Formula & Space group & Functional & Remark & Result \\
\hline
cubic silicon(111)/monoclinic scandium disilicate (110) heterojunction & - & r2SCAN+rVV10 with HSE06 band edges & - & valence band offset (Si relative to Sc2Si2O7) 4.62 eV; conduction band offset (Si relative to Sc2Si2O7) -0.654 eV \\
cubic gold(111)/monoclinic titanium trisulfide (001) interface, coincidence cell 2 & - & r2SCAN+rVV10 & this method failed a lab check: work of separation & work per unit area to separate the interface into two free surfaces 0.633 J/m² \\
Al0.625Ga0.375As/In0.4375Ga0.5625P on GaAs(001) & - & HSE06+SOC & - & conduction band offset (In0.4375Ga0.5625P relative to Al0.625Ga0.375As) -0.125 eV; valence band offset (Al0.625Ga0.375As relative to In0.4375Ga0.5625P) 0.125 eV; calculated band gap E_g of Al0.625Ga0.375As 1.95 eV; calculated band gap E_g of In0.4375Ga0.5625P 1.95 eV \\
tetragonal zinc indium telluride (001)/cubic cuprous oxide (110) interface, coincidence cell 2 & - & r2SCAN+rVV10 & - & work per unit area to separate the interface into two free surfaces 1.11 J/m²; minimum interfacial distance 2.19 Å; interfacial dipole -0.00267 eV \\
Hf3C2Sb & P63/mmc & r2SCAN & - & ΔH_f -0.93 eV atom⁻¹ \\
hexagonal calcium monophosphide (10-10)/orthorhombic tantalum(V) nitride (001) interface & - & r2SCAN+rVV10 & - & work per unit area to separate the interface into two free surfaces 2.10 J/m²; minimum interfacial distance 2.37 Å; interfacial dipole -0.0428 eV \\
In0.1875Al0.75Ga0.0625As/AlAs0.9375P0.0625 interface, pseudomorphic on GaAs(001) & - & HSE06+SOC & - & conduction band offset (AlAs0.9375P0.0625 relative to In0.1875Al0.75Ga0.0625As) -0.102 eV; valence band offset (In0.1875Al0.75Ga0.0625As relative to AlAs0.9375P0.0625) 0.248 eV; calculated band gap E_g of In0.1875Al0.75Ga0.0625As 1.84 eV; calculated band gap E_g of AlAs0.9375P0.0625 1.99 eV \\
film of orthorhombic SrSn(010) on monoclinic strontium germanate (11-1) & - & r2SCAN+rVV10 with HSE06 band edges & this method failed a lab check: a barrier's change between two metals on one substrate & Schottky barrier height for electrons 0.268 eV; Schottky barrier height for holes 5.00 eV \\